{"formula": "AuAg₄In", "sg": "Cmmm, No. 65", "case": "(100) slab, 8.2 Å thin film", "xc": "DFT (LDA)", "work function [eV]": 4.52}
{"formula": "Nb₃Au₂", "sg": "I4/mmm, No. 139", "xc": "r2SCAN+SOC", "density of states within about 0.4 eV of the Fermi level [states/eV per atom]": 0.627}
{"formula": "AlSiO₃", "sg": "P-31m, No. 162", "xc": "DFT-r2SCAN", "volume [Å³/atom]": 10.7}
{"formula": "Zn₂Si₂P₃As", "sg": "C2, No. 5", "case": "Sb substituting for As, on 1 of 4 sublattice sites", "xc": "WC", "remark": "doubtful: it includes the strain energy of another functional's geometry", "substitution energy [eV]": 0.81}